Computed values

Calculations on BeCdPb2Bi4 (I-4) with r²SCAN yield a density of states within about 0.2 eV of the Fermi level of 0.192 states/eV per atom.
Calculations on PdTe2 (P-3m1, No. 164) (-2% [11-20] uniaxial strain) with HSE yield a density of states within about 0.2 eV of the Fermi level of 0.379 states/eV per atom, a mean Fermi velocity of 7.141 10⁵ m/s, an energy relative to the unstrained cell of 2.949 meV/atom and a uniaxial stress, positive in tension of -1.845 GPa.
With r2SCAN-L, we obtain for Ga4AlN4As (I-4m2, No. 119) (under 20 GPa pressure) a density of states within about 0.2 eV of the Fermi level of 0.066 states/eV per atom.
With BEEF-vdW, we obtain for Ag2CuSn (P2/m) (on the lattice of Ag2CuAl) a density of states within about 0.2 eV of the Fermi level of 0.306 states/eV per atom and a mean Fermi velocity of 10.01 10⁵ m/s.